hydrogenated amorphous silicon carbonitride (SiCN:H) with 21% H (modelled as Si46N32C26H28), one CH4 molecule
functional: r2SCAN+rVV10
remark: not checked against measurements; the glass is a bond-switching model; for the intact gas, which may also react with the glass; in some cells counted from a lower form of the glass
5-cell median of the bottleneck energy on the easiest diffusion path through the glass, relative to the most stable site: 2.85 eV
E_diff incl. ZPE (top of easiest path through the glass vs. lowest site, median of 5 cells): 2.94 eV